## Ge4Se3S (No. 2), tantalum substitutional on germanium, at the 2i position of the ordered alloy, a site surrounded by 1 S and 2 Se atoms at 2.53 Å on average
r2SCAN+rVV10 with HSE06 band edges results
remark: spin-orbit coupling matters here, and is left out; less sure for a partly filled d or f shell
(+2/+1) defect level above the top of the valence band: 0.37 eV
(+2/+1) defect level below the bottom of the conduction band: 1.08 eV
(+1/0) defect level above the top of the valence band: 0.65 eV
(+1/0) defect level below the bottom of the conduction band: 0.80 eV
(0/-1) defect level above the top of the valence band: 0.99 eV
(0/-1) defect level below the bottom of the conduction band: 0.47 eV